La₂Cu₂O₅ [Pna2₁] (temperature: 300) was studied in r2SCAN+U (remark: without scattering by spins), where its r2SCAN+U Boltzmann-transport lattice thermal conductivity κl along the highest-κ direction at room temperature equals 5.98 W/m·K, its average lattice thermal conductivity of the isotopically pure crystal at room temperature (BTE, r2SCAN+U) equals 4.90 W/m·K, its r2SCAN+U phonon thermal conductivity in the a direction at room temperature from Boltzmann transport theory equals 4.46 W/m·K, its r2SCAN+U phonon thermal conductivity in the b direction at room temperature from the Boltzmann transport equation equals 5.98 W/m·K and its κL along c at room temperature (r2SCAN+U, phonon BTE) equals 4.19 W/m·K.
Within r2SCAN+U, WBO₃ [R3̄c] (temperature: 300, grain: 20) (remark: without scattering by spins) is found to have a r2SCAN+U Boltzmann-transport lattice thermal conductivity κl along the highest-κ direction at room temperature of 36.11 W/m·K, an average lattice thermal conductivity of the isotopically pure crystal at room temperature (BTE, r2SCAN+U) of 36.04 W/m·K, a r2SCAN+U phonon thermal conductivity in the a direction at room temperature from Boltzmann transport theory of 36.11 W/m·K, a r2SCAN+U phonon thermal conductivity in the b direction at room temperature from the Boltzmann transport equation of 36.11 W/m·K and a κL along c at room temperature (r2SCAN+U, phonon BTE) of 33.44 W/m·K.
Mo₂O₃ (molybdenum sesquioxide) [R3̄c] (temperature: 300) was studied in r2SCAN+U (remark: without scattering by spins), where its r2SCAN+U Boltzmann-transport lattice thermal conductivity κl along the highest-κ direction at room temperature equals 41.03 W/m·K, its average lattice thermal conductivity of the isotopically pure crystal at room temperature (BTE, r2SCAN+U) equals 31.39 W/m·K, its r2SCAN+U phonon thermal conductivity in the a direction at room temperature from Boltzmann transport theory equals 24.45 W/m·K, its r2SCAN+U phonon thermal conductivity in the b direction at room temperature from the Boltzmann transport equation equals 24.45 W/m·K and its κL along c at room temperature (r2SCAN+U, phonon BTE) equals 41.03 W/m·K.
Within r2SCAN+U, AlWO4 [C2/m] (temperature: 300) is found to have a r2SCAN+U Boltzmann-transport lattice thermal conductivity κl along the highest-κ direction at room temperature of 45.00 W/m·K, an average lattice thermal conductivity of the isotopically pure crystal at room temperature (BTE, r2SCAN+U) of 33.03 W/m·K, a Γ_4ph/Γ_total of heat-carrying phonons at room temperature (r2SCAN+U, BTE) of 2.0 %, a MFP above which phonons contribute half of κL at room temperature from the Boltzmann transport equation with r²SCAN+U of 72.5 nm, a r2SCAN+U phonon thermal conductivity in the a direction at room temperature from Boltzmann transport theory of 25.18 W/m·K and a r2SCAN+U phonon thermal conductivity in the b direction at room temperature from the Boltzmann transport equation of 45.00 W/m·K.
CuBe3CoO5 [R3m] (temperature: 300) was studied in r2SCAN+U, where its r2SCAN+U Boltzmann-transport lattice thermal conductivity κl along the highest-κ direction at room temperature equals 149.62 W/m·K, its average lattice thermal conductivity of the isotopically pure crystal at room temperature (BTE, r2SCAN+U) equals 116.39 W/m·K, its Γ_4ph/Γ_total of heat-carrying phonons at room temperature (r2SCAN+U, BTE) equals 5.8 %, its MFP above which phonons contribute half of κL at room temperature from the Boltzmann transport equation with r²SCAN+U equals 77.9 nm, its r2SCAN+U phonon thermal conductivity in the a direction at room temperature from Boltzmann transport theory equals 149.62 W/m·K and its r2SCAN+U phonon thermal conductivity in the b direction at room temperature from the Boltzmann transport equation equals 149.62 W/m·K.
TiW₁₈O₃₈ [P3] (temperature: 300, grain: 50) was studied in r2SCAN+U, where its r2SCAN+U Boltzmann-transport lattice thermal conductivity κl along the highest-κ direction at room temperature equals 16.75 W/m·K, its average lattice thermal conductivity of the isotopically pure crystal at room temperature (BTE, r2SCAN+U) equals 16.68 W/m·K, its Γ_4ph/Γ_total of heat-carrying phonons at room temperature (r2SCAN+U, BTE) equals 1.3 %, its MFP above which phonons contribute half of κL at room temperature from the Boltzmann transport equation with r²SCAN+U equals 236.2 nm, its r2SCAN+U phonon thermal conductivity in the a direction at room temperature from Boltzmann transport theory equals 16.75 W/m·K and its r2SCAN+U phonon thermal conductivity in the b direction at room temperature from the Boltzmann transport equation equals 16.75 W/m·K.
Within r2SCAN+U, CdV₄O₉ [P4/n] (temperature: 300) (remark: without scattering by spins) is found to have a r2SCAN+U Boltzmann-transport lattice thermal conductivity κl along the highest-κ direction at room temperature of 5.48 W/m·K, an average lattice thermal conductivity of the isotopically pure crystal at room temperature (BTE, r2SCAN+U) of 4.73 W/m·K, a r2SCAN+U phonon thermal conductivity in the a direction at room temperature from Boltzmann transport theory of 5.48 W/m·K, a r2SCAN+U phonon thermal conductivity in the b direction at room temperature from the Boltzmann transport equation of 5.48 W/m·K and a κL along c at room temperature (r2SCAN+U, phonon BTE) of 3.10 W/m·K.
Ba₃CdCo₂O₆ [C2] (temperature: 300) was studied in r2SCAN+U (remark: without scattering by spins), where its r2SCAN+U Boltzmann-transport lattice thermal conductivity κl along the highest-κ direction at room temperature equals 2.01 W/m·K, its average lattice thermal conductivity of the isotopically pure crystal at room temperature (BTE, r2SCAN+U) equals 1.75 W/m·K, its r2SCAN+U phonon thermal conductivity in the a direction at room temperature from Boltzmann transport theory equals 1.82 W/m·K, its r2SCAN+U phonon thermal conductivity in the b direction at room temperature from the Boltzmann transport equation equals 1.47 W/m·K and its κL along c at room temperature (r2SCAN+U, phonon BTE) equals 1.95 W/m·K.
Al₂WO₆ [P4₂/mnm] (temperature: 300) was studied in r2SCAN+U, where its r2SCAN+U Boltzmann-transport lattice thermal conductivity κl along the highest-κ direction at room temperature equals 15.74 W/m·K, its average lattice thermal conductivity of the isotopically pure crystal at room temperature (BTE, r2SCAN+U) equals 15.42 W/m·K, its Γ_4ph/Γ_total of heat-carrying phonons at room temperature (r2SCAN+U, BTE) equals 3.0 %, its MFP above which phonons contribute half of κL at room temperature from the Boltzmann transport equation with r²SCAN+U equals 64.0 nm, its r2SCAN+U phonon thermal conductivity in the a direction at room temperature from Boltzmann transport theory equals 15.74 W/m·K and its r2SCAN+U phonon thermal conductivity in the b direction at room temperature from the Boltzmann transport equation equals 15.74 W/m·K.
Within r2SCAN+U, CuBe3AlO5 [P3m1] (temperature: 300, grain: 20) is found to have a r2SCAN+U Boltzmann-transport lattice thermal conductivity κl along the highest-κ direction at room temperature of 110.59 W/m·K, an average lattice thermal conductivity of the isotopically pure crystal at room temperature (BTE, r2SCAN+U) of 86.08 W/m·K, a Γ_4ph/Γ_total of heat-carrying phonons at room temperature (r2SCAN+U, BTE) of 5.3 %, a MFP above which phonons contribute half of κL at room temperature from the Boltzmann transport equation with r²SCAN+U of 49.6 nm, a r2SCAN+U phonon thermal conductivity in the a direction at room temperature from Boltzmann transport theory of 110.59 W/m·K and a r2SCAN+U phonon thermal conductivity in the b direction at room temperature from the Boltzmann transport equation of 110.59 W/m·K.
Within r2SCAN+U, LuMoO4 [C2/c] (temperature: 300) (remark: without scattering by spins) is found to have a r2SCAN+U Boltzmann-transport lattice thermal conductivity κl along the highest-κ direction at room temperature of 6.54 W/m·K, an average lattice thermal conductivity of the isotopically pure crystal at room temperature (BTE, r2SCAN+U) of 5.96 W/m·K, a r2SCAN+U phonon thermal conductivity in the a direction at room temperature from Boltzmann transport theory of 6.50 W/m·K, a r2SCAN+U phonon thermal conductivity in the b direction at room temperature from the Boltzmann transport equation of 4.82 W/m·K and a κL along c at room temperature (r2SCAN+U, phonon BTE) of 6.46 W/m·K.
Within r2SCAN+U, CuBe₂CrO₄ [P3̄m1] (temperature: 300) (remark: without scattering by spins) is found to have a r2SCAN+U Boltzmann-transport lattice thermal conductivity κl along the highest-κ direction at room temperature of 93.74 W/m·K, an average lattice thermal conductivity of the isotopically pure crystal at room temperature (BTE, r2SCAN+U) of 83.34 W/m·K, a r2SCAN+U phonon thermal conductivity in the a direction at room temperature from Boltzmann transport theory of 93.74 W/m·K, a r2SCAN+U phonon thermal conductivity in the b direction at room temperature from the Boltzmann transport equation of 93.74 W/m·K and a κL along c at room temperature (r2SCAN+U, phonon BTE) of 51.49 W/m·K.
Within r2SCAN+U, Mg₄MnO₅ [I4/m] (temperature: 300) (remark: without scattering by spins) is found to have a r2SCAN+U Boltzmann-transport lattice thermal conductivity κl along the highest-κ direction at room temperature of 19.50 W/m·K, an average lattice thermal conductivity of the isotopically pure crystal at room temperature (BTE, r2SCAN+U) of 19.77 W/m·K, a r2SCAN+U phonon thermal conductivity in the a direction at room temperature from Boltzmann transport theory of 19.50 W/m·K, a r2SCAN+U phonon thermal conductivity in the b direction at room temperature from the Boltzmann transport equation of 19.50 W/m·K and a κL along c at room temperature (r2SCAN+U, phonon BTE) of 18.80 W/m·K.
Mg₂Mo₃O₈ [P6₃mc] (temperature: 300) was studied in r2SCAN+U, where its r2SCAN+U Boltzmann-transport lattice thermal conductivity κl along the highest-κ direction at room temperature equals 22.03 W/m·K, its average lattice thermal conductivity of the isotopically pure crystal at room temperature (BTE, r2SCAN+U) equals 19.63 W/m·K, its Γ_4ph/Γ_total of heat-carrying phonons at room temperature (r2SCAN+U, BTE) equals 1.7 %, its MFP above which phonons contribute half of κL at room temperature from the Boltzmann transport equation with r²SCAN+U equals 75.0 nm, its r2SCAN+U phonon thermal conductivity in the a direction at room temperature from Boltzmann transport theory equals 22.03 W/m·K and its r2SCAN+U phonon thermal conductivity in the b direction at room temperature from the Boltzmann transport equation equals 22.03 W/m·K.
Within r2SCAN+U, Cs₅NiO₄ [P2₁/c] (temperature: 300) (remark: without scattering by spins) is found to have a r2SCAN+U Boltzmann-transport lattice thermal conductivity κl along the highest-κ direction at room temperature of 0.39 W/m·K, an average lattice thermal conductivity of the isotopically pure crystal at room temperature (BTE, r2SCAN+U) of 0.32 W/m·K, a r2SCAN+U phonon thermal conductivity in the a direction at room temperature from Boltzmann transport theory of 0.30 W/m·K, a r2SCAN+U phonon thermal conductivity in the b direction at room temperature from the Boltzmann transport equation of 0.27 W/m·K and a κL along c at room temperature (r2SCAN+U, phonon BTE) of 0.38 W/m·K.
MnSnSiO₆ [P312] (temperature: 300) was studied in r2SCAN+U (remark: without scattering by spins), where its r2SCAN+U Boltzmann-transport lattice thermal conductivity κl along the highest-κ direction at room temperature equals 33.95 W/m·K, its average lattice thermal conductivity of the isotopically pure crystal at room temperature (BTE, r2SCAN+U) equals 34.82 W/m·K, its r2SCAN+U phonon thermal conductivity in the a direction at room temperature from Boltzmann transport theory equals 33.95 W/m·K, its r2SCAN+U phonon thermal conductivity in the b direction at room temperature from the Boltzmann transport equation equals 33.95 W/m·K and its κL along c at room temperature (r2SCAN+U, phonon BTE) equals 33.03 W/m·K.